HSE12 run on PdIr₇Si₄ (I4̄2m, #121) finished: volume = 14.5 Å³ per atom